DFT results

With B3LYP-D4/C-PCM with no outer waters, we obtain for [Ta(C₆H₄O₂)₂(OH)₂]- (solvent: water) (distorted octahedral, singlet, ligand bound by 4 phenolic O; ligand, in any protonation state: catecholate) a shortest bond length from Ta to the ligand's phenolic O of 2.040 Å, a longest bond length from Ta to the ligand's phenolic O of 2.046 Å and a tantalum–hydroxide bond length of 1.948 Å.